DFT results

Formula, Space group, Case, Functional, Remark, Result
ordered Mg0.25Zn0.75Se, P-43m, "substitutional tantalum impurity at the zinc site, alloy with an ordered atomic arrangement", DD-RSH-CAM, "spin-orbit coupling matters here, and is left out; less sure for a partly filled d or f shell", trap level Et − Ev (+2/+3) 0.71 eV; trap depth Ec − Et (+2/+3) 2.66 eV; trap level Et − Ev (+1/+2) 1.31 eV; trap depth Ec − Et (+1/+2) 2.06 eV; trap level Et − Ev (0/+1) 2.98 eV; trap depth Ec − Et (0/+1) 0.39 eV
magnesium at a Σ3 (112)[1-10] symmetrical tilt grain boundary in face-centered cubic iridium, -, "substitutional at Ir site, 2.76 solute atoms/nm²", PBEsol + SOC + Landauer transport, the same calculation in r2SCAN missed its lab check on pure metals' clean boundaries; may not be converged, increase in resistance-area product over the clean boundary 0.215 fΩ m²; AR 0.817 fΩ m²; mean electron reflection probability 60.8 %; specific Landauer conductance (per unit area) 0.7447 ×10¹⁵ S/m²
rupture of the Si–O bond of the HSQ model compound SiH(OSiH3)2–OSiH3 by the HF2⁻ anion in aqueous media, -, "3 extra explicit H2O, [etchant] = 1 M, associative pathway", LC-ωPBE-D3(BJ)/SMD//B3LYP-D4, this method missed its lab check, G(product complex) − G(separated reactants) at 25 °C 22.3 kJ mol⁻¹
an O vacancy with added 2 H near the interface of SiO2 on GaN(1-100), -, 0.7 Å into the amorphous SiO2 from interface 1, r²SCAN, one site in one model; includes a wider rearrangement of the stack; not checked against measurements, "Eb relative to 2 free H atoms (positive if bound), at fixed charge q = +2 7.46 eV; Eb relative to 2 isolated H atoms (Eb > 0 if bound), EF at the valence band maximum of GaN 7.21 eV; Eb relative to 2 isolated H atoms (Eb > 0 if bound), EF at midgap of GaN 5.52 eV"
cubic Y2O3, Ia-3, "Zr on Y's site, charge 0, spin 1/2, on the Y site with 6 O at a mean 2.28 Å, about C3 symmetry, nucleus: Y with 6 O at 2.25 to 2.32 Å, 3.5 Å from the atom with the most spin, mean of 3 alike", HSE, hardly checked against measurements for such a metal; the isotropic part lacks core polarization, ⁸⁹Y Fermi contact coupling a_iso -3.18 MHz; ⁸⁹Y dipolar hyperfine coupling constant T (A∥ = A_iso + 2T) -0.10 MHz
adsorbate-free InP(111)A in its (2×2) phase, -, "reaction Zn(CH3)2(g) → ZnCH3* + CH3* (dissociative adsorption; ZnCH3 goes to the P atom and CH3 to the In atom) at two bonded surface atoms (bare In and bare P), surface cell area 1.80 nm²", rev-vdW-DF2//r2SCAN+rVV10, not checked against measurements, "adsorption energy prior to reaction, negative for binding -0.39 eV; energy of reaction, from isolated reactants to product -1.45 eV"
amorphous gallium-zinc oxide (1:2 Ga:Zn), -, "O atom (bonded to 2 Ga and 1 Zn; 2.67 Å from the defect) at interstitial H (charge -1; as a hydroxyl; nearest metals Zn at 2.4 Å, Zn at 2.4 Å, Zn at 2.7 Å, Zn at 2.9 Å and Ga at 3.3 Å)", LAK on r2SCAN geometries, "such values missed their lab check; a learned potential made the glass; metals trap two of the electrons, and in HSE06 such forms are almost never as stable as charge +1; includes a lasting rearrangement of the glass", ¹⁷O quadrupolar coupling constant C_Q 5.25 MHz
alpha-alumina, R-3c, "complex formed by interstitial copper and a substitutional nitrogen impurity at the oxygen site, charge +3, spin 3/2, about C1 symmetry, nucleus: Al with 5 O at 1.78 to 2.03 Å, 1 N at 1.99 Å and 1 Cu at 2.28 Å, 1.99 Å from the atom with the most spin", PBEsol on HSE06 geometries, -, ²⁷Al quadrupolar coupling constant -5.55 MHz; integrated spin magnetization in the atom's Voronoi volume -0.001 electrons
N diffusion along the Σ5 (310)[001] symmetric tilt grain boundary in fcc Cu, -, -, GGA-PBEsol, the same calculation in r2SCAN missed its lab check, "relative energy of substitutional N, referenced to the most stable N state there 0.88 eV; relative energy of interstitial N, referenced to the most stable N state there 0.00 eV"
α-cristobalite SiO2(101) surface with 4.9 single silanol groups per nm², -, "band of the torsion of OH bonded to Hf (one mode per cell) at the reacting site before the step Hf-O-H* + Ti(OMe)4 → Hf-O-Ti(OMe)3* + MeOH (earlier: HfCl4 binds at O-H and loses Cl as HCl, then H2O replaces the grafted group's Cl with OH, releasing HCl (three times)), 1.6 nm² supercell", rev-vdW-DF2, "not checked against measurements; less sure, as it couples to atoms that were held", per-cell infrared absorption intensity for light polarized normal to the surface 18 km/mol
uncovered (110) face of molybdenum, -, "C atom (bonded to 3 H and C; one of 3 alike) of intact adsorbed tBuNH2, 0.89 nm⁻² coverage", RPBE ΔSCF on r2SCAN+rVV10 geometries, not checked against measurements, "core-level C 1s binding-energy shift (relative to C bonded to 3 H and C in gaseous tBuNH2, after adding the adsorbate-free surface's work function) -0.94 eV"
"monolayer of MoS2, then modified (S replaced by O: 8.6 per nm²)", -, "recoil ejection of MoO from the surface, kick along the outward normal to the group MoO as a whole with ligands that it shared with its neighbours, which has 3 Mo-S, 2 Mo-O and 2 O-Mo bonds to the surface and whose Mo lies 1.63 Å below the highest atom, 1.40 nm² cell at 0 K, one trajectory after a recoil of 18.8 eV", r2SCAN molecular dynamics, -, MoO displacement along the outward normal at t = 9.37 fs 0.520 Å; MoO displacement along the outward normal at t = 19.89 fs 1.03 Å; MoO displacement along the outward normal at t = 30.86 fs 1.52 Å; MoO displacement along the outward normal at t = 42.6 fs 2.03 Å; MoO displacement along the outward normal at t = 55.1 fs 2.54 Å; MoO displacement along the outward normal at t = 68.93 fs 3.03 Å
"SiH2Cl2(ads) → SiHCl2(ads) + H(ads) on TaSi2(10-12) (Si termination, F precoverage 15.7 nm⁻²)", -, 1.53 nm² surface supercell, optB88-vdW//rev-vdW-DF2, the same calculation in rev-vdW-DF2 missed its lab check on clean surfaces' barriers; the surface itself rearranges; the layer rearranges into a lower form than its reference; it may split as it lands; the layer has a lower arrangement that the search missed; counts from the reactant's rearranged layer; the search may have missed a lower arrangement of the layer; may include a further rebuilding of the surface, activation energy from the adsorbed reactant 1.78 eV
pristine β-Ga2O3(010), -, "N atom (in C4H12NSi; bonded to 2 C and Si, and to Ga of the surface) of reacted SiMe2(NMe2)2 (split into C4H12NSi (on Ga and O) and C2H6N (on Ga)), 0.73 nm⁻² coverage", HSE06 ΔSCF on r2SCAN+rVV10 geometries, "not checked against measurements; the surface is metastable, as it has a lower form; other products may be lower", N 1s binding energy shift relative to N bonded to 2 C and one Si in gas-phase SiMe2(NMe2)2 1.82 eV
amorphous indium-zinc oxide (1:2 In:Zn), -, "O atom (bonded to 3 In and 1 Zn; 3.49 Å from the defect) at interstitial H (charge -1; as a hydroxyl; nearest metals Zn at 2.2 Å, Zn at 2.2 Å, Zn at 2.6 Å, In at 2.7 Å and In at 2.9 Å)", r²SCAN, "such values missed their lab check; a learned potential made the glass; it may ionize in a larger cell; metals trap two of the electrons, and in HSE06 such forms are almost never as stable as charge +1", ¹⁷O quadrupolar coupling constant C_Q 2.82 MHz; η (EFG) 0.80
hexagonal wurtzite Zn0.67Mg0.33O with 2.08% anion-site Se doping, -, "zero stress, single Zn32Mg16O47Se SQS, homogeneous polarization switching via the nonpolar h-BN-like phase", r2SCAN+rVV10, this method missed its lab check; real films switch at far lower fields, "forward intrinsic coercive field (maximum-slope estimate from the switching path) 12.5 MV/cm; intrinsic coercive field for backward switching, from the steepest slope of the energy path 11.4 MV/cm"
a-In–Ga–Zn–O with cation ratio In:Ga:Zn = 2:1:1, -, "O atom (bonded to 1 In, 2 Ga and 1 Zn at 1.89 to 2.36 Å), defect-free, melt-quenched sample 8", LAK on r2SCAN geometries, such values missed their lab check; a learned potential made the glass, ¹⁷O quadrupolar coupling constant C_Q -3.41 MHz
MoCl4 on Si-terminated tetragonal MoSi2(112) with 5.6 preadsorbed I atoms per nm², -, 1.24 nm² surface supercell, r2SCAN+rVV10//rev-vdW-DF2, "the same calculation in rev-vdW-DF2 missed its lab check on clean surfaces; the surface itself rearranges; the layer rearranges into a higher form than its reference, and a lower one may exist; it may split as it lands; the search may have missed a lower arrangement of the layer", change in E_ads with respect to the pristine surface (positive = less strongly bound) 2.08 eV
surface reaction Ru(CH2CHCHCH2)(CO)3_ads → Ru(CH2CHCHCH)(CO)3_ads + H_ads on Ru(0001) with 7.5 × 10¹⁴ cm⁻² of preadsorbed CO, -, 1.59 nm² surface supercell, RPBE//rev-vdW-DF2, -, ETS − E(gas-phase reactant) 2.13 eV
freestanding graphene, -, "one impact of a neutral 25 eV Ar atom, normal incidence, impact parameters 0.76 and 0.86 Å to two top-layer C atoms, slab at 0 K, depth measured from the topmost host atom, positive inward", r2SCAN molecular dynamics, "one trajectory, not a mean", lattice kinetic energy of the slab at time 1.2 fs 0.00 eV; lattice kinetic energy of the slab at time 7.1 fs 0.00 eV; lattice kinetic energy of the slab at time 13.1 fs 0.10 eV; lattice kinetic energy of the slab at time 20 fs 2.05 eV; lattice kinetic energy of the slab at time 23.6 fs 4.81 eV; lattice kinetic energy of the slab at time 46.2 fs 10.91 eV
a free-standing (001) film of 6 cation layers cut from tetragonal (P42/nmc) HfO2, -, "indexed on a 3.6 × 3.6 × 5.2 Å cell, at -1.5% biaxial strain, bare", LDA on r2SCAN+rVV10 geometries, not checked against measurements; it may have no barrier to the lower form; only metastable, "γ_surf (mean of both faces, relative to the equally strained crystal) 1.73 J m⁻²; total energy referenced to the zero-strain bulk monoclinic phase (space group P21/c) 560.7 meV per cation; absolute value of the vacuum-level discontinuity across the film 0.00 eV"
vacancy on a Mo site near the interface of amorphous HfO2 on monolayer MoS2, -, "3.0 Å into the monolayer MoS2 from interface 1, at a site bonded to 6 S, Fermi level at the VBM of monolayer MoS2, against bcc Mo", HISS, one site in one model; includes a wider rearrangement of the stack; the carrier is trapped on other atoms nearby; not converged with the cell's size; a hybrid's energy for a metal is a doubtful reference; not checked against measurements, E^f (q = +3) 4.13 eV; E^f (q = +1) 5.71 eV; E^f (q = 0) 7.00 eV
low-density amorphous InGaZnO4 (5.53 g/cm³), -, "O atom (bonded to 1 Ga and 2 Zn; 2.67 Å from the defect) at an O vacancy with one H 2.7 Å away (charge -1; as H on metal; the missing O was bonded to 2 In and 1 Zn; the metals nearest to the vacant site are Zn at 1.7 Å, In at 1.7 Å, In at 2.3 Å, Zn at 3.2 Å and In at 3.3 Å)", HSE06 on r2SCAN geometries, "such values missed their lab check; a learned potential made the glass; metals trap two of the electrons, and in HSE06 such forms are almost never as stable as charge +1", ¹⁷O quadrupolar coupling constant C_Q 5.14 MHz
Hf0.5Zr0.5O2 (Pca2₁), -, "(011) layer under equibiaxial strain of +1%, one Hf16Zr16O64 special quasi-random cell, domain-wall-free switching through Pbcm with oxygen displaced across the cation layers", HSE06 on r2SCAN+rVV10 geometries, -, theoretical band gap (at the transition state) 5.70 eV
YAG (Y3Al5O12), Ia-3d, interstitial Li, HSE, a lower state may be missing; this method missed its lab check on levels, FWHM at 300 K of the luminescence from hole capture by a centre of charge 0 0.64 eV
a-In–Ga–Zn–O with cation ratio In:Ga:Zn = 1:1:2, -, "Zn atom (neighbours O at 1.94, 1.97 and 2.06 Å; H at 1.85 Å; nearest metal In at 2.97 Å; 1.85 Å from the defect) at an O vacancy holding one H (charge -1; as H on metal; the missing O was bonded to 2 In and 2 Zn; nearest metals Zn at 1.7 Å, Zn at 2.0 Å, In at 2.1 Å, In at 2.1 Å and In at 3.1 Å)", r²SCAN, "not checked against measurements; a learned potential made the glass; it may ionize in a larger cell; metals trap two of the electrons, and in HSE06 such forms are almost never as stable as charge +1; without the cell's charged background, about 0.2 eV higher per unit of positive charge; with the core hole its sign may differ", initial-state Zn 1s core-level binding energy shift relative to the Zn average in the defect-free film 0.91 eV; initial-state chemical shift of the Zn 1s XPS binding energy from the same atom's defect-free value 0.28 eV
"aqueous cleavage of the Si-Si bond of SiH-Si at a corner of a ten-atom cage cut from silicon and capped with H, as on a (111) face (a cluster model of silicon) by acid hydrolysis with H3O⁺", -, "3 extra explicit water molecules, etchant 1 M, non-lowest alternative pathway, dissociative route", ωB97M-V/SMD//B3LYP-D4, "this method missed its lab check; rough, as a constrained structure stands in for a saddle; probably too high, as the hydronium must stay beside the bond", Gibbs free energy barrier at 25 °C (largest rise from the reactants or any preceding minimum) 215.0 kJ mol⁻¹
additional S atom in a-Ta36Si14N50, -, "lowest-energy site, averaged over cells", r²SCAN, "a most stable site has a host atom moved to another place, and a lower one may have been missed; a learned potential made the glass", shortest S–host distance 2.33 Å; number of nearest neighbours of S 5
a-In–Ga–Zn–O with cation ratio In:Ga:Zn = 5:1:6, -, "O atom (neighbours Zn at 1.96 Å (which has 5 O), In at 2.09 Å (5 O), In at 2.14 Å (5 O), In at 2.40 Å (6 O)), defect-free melt-quenched model 7, after rearrangement to a lower-energy configuration, 1 eV broadening, energies calibrated against the measured peak of ZnO", LAK with a full core hole on r2SCAN geometries, not checked against measurements; a learned potential made the glass, oxygen K-edge photoabsorption cross section at peak 1 of 5 0.72 Mb; O K-edge XAS intensity at the top of peak 2 of 5 (as a cross section) 0.75 Mb; O K-edge absorption cross section at the 3rd of 5 peaks 0.60 Mb; peak absorption cross section σ_peak at the oxygen K edge (4th peak out of 5) 0.44 Mb; peak absorption cross section σ_peak at the oxygen K edge (5th peak out of 5) 0.35 Mb
wurtzite GaN co-doped with Li (8.33% of cation sites) and Ti (16.7% of cation sites), -, "relaxed lattice parameters and positions (zero stress), one Ga36Ti8Li4N48 SQS, no configurational averaging", DFT-LDA, not checked against measurements, √(C33^D/ρ) 7.47 km/s
amorphous gallium-zinc oxide (2:1 Ga:Zn), -, "O atom (bonded to 2 Ga and 1 Zn at 1.85 to 2.03 Å), defect-free, melt-quenched sample 5", r2SCAN with semicore states, such values missed their lab check; a learned potential made the glass, ¹⁷O quadrupolar coupling constant C_Q 5.11 MHz
N on O's site near the interface of SiO2 on Si3N4, -, "0.3 Å into the amorphous Si3N4 from interface 2, at a site bonded to 2 Si", r²SCAN, one site in one model; the same calculation in HSE06 missed its lab check, U_eff (q = 0) 1.26 eV